According to RPBE on rescaled r2SCAN geometries, He trapped at a vacancy of Zr in ZrN in Fm-3m (remark: not checked against measurements) has a log₁₀(N_vac/N_host) for a trapped He fraction of 0.5 at T = 100 °C of -45.6, a log₁₀(N_vac/N_host) for a trapped He fraction of 0.5 at T = 400 °C of -25.5 and a log₁₀(N_vac/N_host) for a trapped He fraction of 0.5 at T = 800 °C of -16.2.